Calculated properties

[r²SCAN+U] BaCaVO(PO4)2 (space group P21/c): specific heat c_v at 298 K = 0.548 J/g·K
[DFT (r2SCAN)] monoclinic Sr2Np2O7 (space group P21/m): specific heat c_v at 298 K = 0.299 J/g·K
[r²SCAN+U] triclinic BaLaMnNbO6 (space group P1): specific heat c_v at 298 K = 0.396 J/g·K
[DFT (r2SCAN)] monoclinic zirconium(IV) sulfide (space group P21/m): specific heat c_v at 298 K = 0.432 J/g·K
[DFT (r2SCAN)] monoclinic Cu2CdSiSe3S (space group Cm): specific heat c_v at 298 K = 0.343 J/g·K
[DFT (r2SCAN)] rhombohedral Ba3Ga(BO3)3 (space group R-3): specific heat c_v at 298 K = 0.415 J/g·K
[r²SCAN+rVV10] MgZnSe2 (space group Pna21): specific heat c_v at 298 K = 0.376 J/g·K
[DFT (r2SCAN)] tetragonal Ba3Hf2O7 (space group I4/mmm): specific heat c_v at 298 K = 0.288 J/g·K
[r²SCAN+U] orthorhombic Gd3FeO6 (space group Cmc21): specific heat c_v at 298 K = 0.324 J/g·K
[r²SCAN+rVV10] rhombohedral TlSmSe2 (space group R-3m): specific heat c_v at 298 K = 0.190 J/g·K
[DFT (r2SCAN)] orthorhombic FeGeOS (space group Pca21): specific heat c_v at 298 K = 0.498 J/g·K
[r²SCAN+U] orthorhombic Na2Li3FeO4 (space group Pnnm): specific heat c_v at 298 K = 1.03 J/g·K